DFT results

The (001) surface of Zr2O (P42/mnm) (6.5 Å film) was studied in r2SCAN+D3(BJ)-ATM, where its density of states within about 0.2 eV of the Fermi level equals 0.672 states/eV per atom.

Within DFT-r2SCAN, the (100) ordered LaSe0.8S0.2 surface (I4/mmm, no. 139) (6.3 Å film) (remark: doubtful) is found to have a density of states within about 0.2 eV of the Fermi level of 0.542 states/eV per atom.

La6BiSe5 (C2/m) was studied in PET-OMAD-S (machine-learned potential), where its volume equals 29 Å³/atom.

A (001) slab of Sc4In2O (scandium indium oxide) (I4/mmm, no. 139) (7.5 Å film) was studied in r2SCAN+D3(BJ)-ATM, where its work function equals 3.7 eV.

A Co-on-Fe substitution (Co_Fe) in intermetallic V6FeIr (Pm-3, no. 200) (1 in 4) was studied in r2SCAN+rVV10, where its substitution energy equals -0.4 eV.

The (110) surface of Y2RuNi (Fm-3m) (7.1 Å film) was studied in DFT-HSE06, where its work function equals 3.6 eV.

Within vdW-DF2, intermetallic Ca2PdCuAl4 (Amm2, no. 38) is found to have a calculated band gap of 0.0 eV.

Within AM05, a neutral missing Nb atom (v_Nb) (site 2 of 3) in intermetallic Ti4Nb3 (P2_1/m, no. 11) (28-atom cell, Nb-rich) (remark: doubtful: it includes the strain energy of another functional's geometry) is found to have a formation energy of 2.3 eV.